Calculated properties

Pt6GeSi2 [P-62m] by PET-OMat-S (machine-learned potential) → volume 15.3 Å³ per atom
RuNi [R-3m] by SevenNet-0 (machine-learned potential) → formation energy 0.17 eV per atom
Mg5Zn3S4Se4 [Cm] by DFT-r2SCAN → hole mass (harmonic mean over directions) 0.588 m_e
CsHg4As3 [P4/mmm] by PBE+D3(BJ) → density of states within about 0.2 eV of the Fermi level 0.338 states/eV per atom